ordered Cd0.5Hg0.5Te, (001) thin film, approximately 12 Å thick, indexed in the ordered unit cell, with S on the outermost Te sites
functional: WC
ionization potential (IP): 4.94 eV

Cs2BaCd2Te4 [C2/m], (010) surface, 9.4 Å film
functional: hybrid DFT (HSE06)
ionization potential (IP): 4.24 eV

ordered In0.8Ga0.2As (11-20) [R3m, no. 160], slab thickness = 8.5 Å
functional: PBEsol+D3(BJ)
ionization potential (IP): 4.94 eV

Cd1 Ra1 Sb2 Sr1 (010) [Cmc2_1, no. 36], slab thickness = 9.4 Å
functional: hybrid DFT (HSE06)
ionization potential (IP): 2.66 eV

As1 Cu1 Ga2 Se2 (010) [Cmc2_1, no. 36], slab thickness = 6.8 Å
functional: DFT (PBEsol)
ionization potential (IP): 4.96 eV

F6 Pb1 Zr1, (110) thin film, approximately 9 Å thick, with H on the outermost F sites
functional: DFT (r2SCAN)
ionization potential (IP): 6.29 eV

Ag1 Ga1 Mg2 Se4 (100) [I-42m, no. 121], slab thickness = 14.9 Å
functional: DFT (PBEsol)
ionization potential (IP): 5.91 eV

Ir1 P1 Te1 (001) [Pbca, no. 61], slab thickness = 18.3 Å
functional: DFT (r2SCAN)
ionization potential (IP): 5.05 eV

S1 Sb2 Te2 [Pm, no. 6], freestanding sheet, 2-layer stack
functional: MS-B86bl
remark: doubtful
ionization potential (IP): 5.09 eV

Mo2S2SeTe, sheet
functional: r2SCAN+rVV10
remark: doubtful
ionization potential (IP): 5.28 eV

BiInSe3 [Pnma], (010) surface, 4.1 Å film
functional: hybrid DFT (HSE06)
ionization potential (IP): 6.53 eV

Cr1 Cs2 F6 (110) [Fm-3m, no. 225], slab thickness = 9.4 Å
functional: hybrid DFT (HSE06)
ionization potential (IP): 8.54 eV

Mg1 N2 Zr1 (101) [I4_1/amd, no. 141], slab thickness = 4.0 Å
functional: DFT (PBEsol)
ionization potential (IP): 4.33 eV

Mg2SSe [I-42d], (110) surface, 6.1 Å film
functional: GAM
ionization potential (IP): 5.72 eV

K2 Se4 Tl1 V1 (001) [I-42m, no. 121], slab thickness = 7.6 Å
functional: DFT (r2SCAN)
ionization potential (IP): 5.69 eV

Cl1 Sc1 Se1 [Pmmn, no. 59], freestanding sheet, 2-layer stack
functional: DFT-LDA
ionization potential (IP): 6.07 eV

Nb1 O4 V1 (001) [P2/c, no. 13], slab thickness = 10.0 Å
functional: hybrid DFT (HSE06)
ionization potential (IP): 6.34 eV

GaBNP [P3m1], (11-20) surface, 7.9 Å film
functional: HSE12s+SOC
ionization potential (IP): 5.70 eV

Se2 Si1 [P-4m2, no. 115], freestanding sheet, number of layers: 1
functional: rSCAN
ionization potential (IP): 5.12 eV

Co2 Nb1 Sb2 Sc1 (110) [Pmn2_1, no. 31], slab thickness = 11.3 Å
functional: rVV10
ionization potential (IP): 4.16 eV

Au1 Na3 O2 (100) [P4_2/mnm, no. 136], slab thickness = 9.7 Å
functional: hybrid DFT (HSE06)
ionization potential (IP): 4.35 eV

Al1 As4 B1 Ga2 (11-20) [R3m, no. 160], slab thickness = 5.8 Å
functional: r2SCAN+D4
ionization potential (IP): 4.88 eV

Sc1 Se2, (001) thin film, approximately 10 Å thick, with Te on the outermost Se sites
functional: hybrid DFT (HSE06)
ionization potential (IP): 4.73 eV

Br5 Fr2 Na3 (010) [C2/m, no. 12], slab thickness = 7.0 Å
functional: DFT (r2SCAN)
ionization potential (IP): 5.72 eV